DFT results

V_Ta in a-Ta4N5 (avg. over sites) was studied in RPBE on r2SCAN geometries (remark: not checked against measurements; a learned potential made the glass; sites were chosen for an easy hop of the host's atom), where its migration barrier for a neighbouring Ta atom jumping into the vacancy equals 0.94 eV.
Within r²SCAN, V_Ta in a-Ta36Si14N50 (avg. over sites) (remark: not checked against measurements; a learned potential made the glass; only 1 site gave a value; sites were chosen for an easy hop of the host's atom) is found to have a migration barrier for a neighbouring Ta atom jumping into the vacancy of 1.01 eV.